compound; space group; system; theory; remark; result
orthorhombic Ta4GeSi7; Imm2, orthorhombic; -; r2SCAN; -; DOS near EF (about ±0.4 eV) 0.265 states/eV per atom
rhombohedral TiCrCo2Sb2; R3m, rhombohedral; -; PBEsol; -; "DOS near EF (about ±0.4 eV) 0.540 states/eV per atom; spin polarization near the Fermi level 93.37 %; maximum local spin moment 2.431 μB"
orthorhombic ZrTiSi2; Pmn21, orthorhombic; -; PBE; -; DOS near EF (about ±0.4 eV) 0.386 states/eV per atom
orthorhombic SnGe3; Pmn21, orthorhombic; -; rSCAN; -; DOS near EF (about ±0.4 eV) 0.060 states/eV per atom
orthorhombic MnCrN2F2; Cmmm, orthorhombic; 1/1 superlattice; MS2; -; "DOS near EF (about ±0.4 eV) 0.176 states/eV per atom; spin polarization near the Fermi level 99.56 %; maximum local spin moment 3.285 μB"
rhombohedral Mo2As2O; R-3m, rhombohedral; -; BLYP; -; DOS near EF (about ±0.4 eV) 0.903 states/eV per atom
tetragonal LaCoNiGe2; P4/mmm, tetragonal; 2/2 superlattice; vdW-DF-C09; -; "DOS near EF (about ±0.4 eV) 0.829 states/eV per atom; spin polarization near the Fermi level 5.13 %; maximum local spin moment 0.470 μB"
hexagonal WSiC2; P63mc, hexagonal; -; PBEsol; -; DOS near EF (about ±0.4 eV) 0.390 states/eV per atom
cubic perovskite BaGeO3; -; -; PBEsol+D3(BJ); doubtful; DOS near EF (about ±0.4 eV) 0.053 states/eV per atom
trigonal HfTaNbC3; P3m1, trigonal; -; PBE; -; DOS near EF (about ±0.4 eV) 0.278 states/eV per atom
GaInNAs; P3m1; -; PBE; -; DOS near EF (about ±0.4 eV) 0.291 states/eV per atom
tetragonal LiSc; P4/mmm, tetragonal; 3/3 superlattice; r2SCAN; -; DOS near EF (about ±0.4 eV) 1.126 states/eV per atom